First-principles data

Compound  Symmetry  Case  Theory  Remark  Surface formation energy [J/m^2]
FeCoPd₄ intermetallic  P4/mmm, no. 123  (1 0 1) slab, t_film = 10.5 Å  EAM (force field)  -  1.9
atokite (Pd₃Sn)  -  (3 1 1) slab, t_film = 4.8 Å  r²SCAN  -  1.4
scandium telluride Sc₈Te  P-62m, no. 189  (10-10) slab, t_film = 14.5 Å  PBEsol  -  1.4
Ca₂RhAl₃ intermetallic  P6₃/mmc, no. 194  (10-10) slab, t_film = 9.6 Å  PET-OMat-S (machine-learned potential)  -  0.7
BaIr2As2  I4/mmm  (100) surface, 6.1 Å film  MS-PBEl  doubtful: it includes the strain energy of another functional's geometry  1.0
Co₄Pt₃Ni intermetallic  Immm, no. 71  (0 1 0) slab, t_film = 5.6 Å  PBEsol  -  2.6
Sr3Mg2Au3Sn  Amm2  (010) surface, 6.7 Å film  HSE12s  doubtful: it includes the strain energy of another functional's geometry  0.8
Ta₆Ru₇ intermetallic  R-3m, no. 166  (10-11) slab, t_film = 13.1 Å  PET-MAD-S 1.6 (machine-learned potential)  -  2.9
Nb₂CN  P6₃/mmc, no. 194  (11-20) slab, t_film = 6.2 Å  r²SCAN  -  2.4
Y₄AuCu₂Zn intermetallic  R-3m, no. 166  (10-10) slab, t_film = 5.7 Å  BLYP  doubtful: it includes the strain energy of another functional's geometry  1.0
MoPt₃Pd₃ intermetallic  P6₃/m, no. 176  (0001) slab, t_film = 11.2 Å  PET-OMAD-S (machine-learned potential)  -  1.8
Cd₃Hg₂STe₄  P1, no. 1  (0 1 0) slab, t_film = 4.5 Å  vdW-DF2  doubtful: it includes the strain energy of another functional's geometry  0.2
NbRh₅ intermetallic  Cmmm, no. 65  (1 0 0) slab, t_film = 7.7 Å  r²SCAN  -  2.8
Y₂Ni₃ intermetallic  Cmce, no. 64  (1 1 0) slab, t_film = 8.8 Å  MS1  doubtful: it includes the strain energy of another functional's geometry  1.6
indium nickel oxide InNiO₃  Pnma, no. 62  (0 0 1) slab, t_film = 5.1 Å  LDA  doubtful: it includes the strain energy of another functional's geometry  1.6
TaWCr₂ intermetallic  Fm-3m, no. 225  (1 1 0) slab, t_film = 6.4 Å  MACE-MPA-0 (machine-learned potential)  -  2.5
MnFe₂ intermetallic  Fmmm, no. 69  (0 0 1) slab, t_film = 6.0 Å  r²SCAN  doubtful: it includes the strain energy of another functional's geometry  2.7
Fe₃Co₃Ni intermetallic  R3m, no. 160  (11-20) slab, t_film = 3.7 Å  SevenNet-l3i5 (machine-learned potential)  -  2.1
MgZrPd₂ intermetallic  Fm-3m, no. 225  (1 1 0) slab, t_film = 6.9 Å  EAM (force field)  -  1.3
Sr₅Zn₂ intermetallic  C2/c, no. 15  (1 0 0) slab, t_film = 9.1 Å  SG4  doubtful: it includes the strain energy of another functional's geometry  0.5
lanthanum copper iridium germanide LaCuIrGe₂  I-4m2, no. 119  (1 0 0) slab, t_film = 6.3 Å  rev-vdW-DF2  doubtful: it includes the strain energy of another functional's geometry  1.3
V₄MoPt₅ intermetallic  P4/mmm, no. 123  (1 1 0) slab, t_film = 7.6 Å  HSE06  doubtful: it includes the strain energy of another functional's geometry  2.9
TaSn₂ intermetallic  P6₂22, no. 180  (0001) slab, t_film = 9.8 Å  r²SCAN  -  1.3
Lu₂S₂Te  Immm, no. 71  (0 1 0) slab, t_film = 7.8 Å  r²SCAN  -  0.5
Hf4SiP  P4/mcc  (101) surface, 8.1 Å film  PET-OMAD-S (machine-learned potential)  -  2.1
yttrium vanadium germanide YVGe  P4/nmm, no. 129  (1 0 0) slab, t_film = 9.6 Å  r2SCAN+D3(BJ)  doubtful  1.9
beryllium cadmium oxide BeCd₂O₃  Cmc2₁, no. 36  (1 1 0) slab, t_film = 15.0 Å  HSE06  -  1.8
yttrium silver selenide YAgSe₂  P-3m1, no. 164  (11-20) slab, t_film = 16.1 Å  r²SCAN  -  0.7
Ba2AgO4  I4/mmm  (001) surface, 6.4 Å film  LDA  doubtful: it includes the strain energy of another functional's geometry  0.7
ScRu₄Sn₆ intermetallic  I-42m, no. 121  (0 0 1) slab, t_film = 9.8 Å  r²SCAN  -  1.6
Pt₈Ni intermetallic  I4/mmm, no. 139  (1 0 0) slab, t_film = 8.2 Å  EAM (force field)  -  2.5
Nb₂Au₃ intermetallic  I4/mmm, no. 139  (1 1 0) slab, t_film = 6.1 Å  r²SCAN  -  1.7